Calculated properties

AgIn, slab model of the (100) surface, approximately 13 Å thick, indexed in the ordered unit cell, with Al on the outermost In sites by HSE12s -> WF 4.3 eV
HfZrVS₆, tantalum at the vanadium position in a sheet, on 1 of 4 sublattice sites by HSEsol (remark: doubtful: this k-mesh is coarse for a metal) -> WF 6.1 eV
monoclinic Ti₂NbPd₈ [C2/m], (001) face, t_film = 18.0 Å by DFT-r2SCAN -> WF 4.0 eV
tetragonal Ti₂Ge [I4/mmm], (001) face, t_film = 21.4 Å by DFT-PBEsol -> WF 3.7 eV